Computed values

r2SCAN+rVV10 run on Si2Cl6/fluorinated β-Ga2O3(010) (F_t 2.9 nm⁻², F_br 8.7 nm⁻²), intact molecule, surface coverage 0.73 nm^-2 (remark: the surface is metastable, as it has a lower form) finished: shortest bond from adsorbate Cl to surface Ga = 2.42 Å, shortest bond from adsorbate Si to surface F = 1.76 Å, largest change in Si-Cl bond length on adsorption = 0.197 Å, largest change in Si-Si bond length on adsorption = 0.025 Å